Calculated properties

Task: estimate the r2SCAN+U result for the sodium lithium neptunium oxide Na2Li2NpO4 [#12].
Answer: magnetic moment 0.00 μB per atom

Q: What does DFT (r2SCAN) give for the nickel tin germanide Ni12SnGe3 [#123]?
A: The magnetic moment is 0.04 μB per atom.

Q: What does DFT (r2SCAN) give for O24P6PbTa3 [#146]?
A: The magnetic moment is 0.03 μB per atom.

Q: What does DFT (r2SCAN) give for Ti4FePt5 intermetallic [#123]?
A: The magnetic moment is 0.04 μB per atom.

Q: What does r2SCAN+rVV10 give for MnCr2GeTe6 [R3]?
A: The magnetic moment is 0.93 μB per atom.

Q: What does r2SCAN+rVV10 give for the potassium cerium zinc selenide KCeZnSe3 [#63]?
A: The magnetic moment is 0.00 μB per atom.

Task: estimate the DFT (r2SCAN) result for MgFeRhPt intermetallic [#216].
Answer: magnetic moment 1.10 μB per atom

Q: What does r2SCAN+rVV10 give for CrCuRbSTe2 [#11]?
A: The magnetic moment is 0.45 μB per atom.